First-principles data

A Zn atom (bonded to 4 O at 1.89 to 2.09 Å) in low-density non-crystalline InGaZnO<sub>4</sub> (mass density 4.75 g/cm³) (no defects, quench #1) was studied in HSE06 on r2SCAN geometries (remark: such values missed their lab check; a learned potential made the glass), where its electric quadrupole interaction constant C_Q(⁶⁷Zn) equals 26.4 MHz.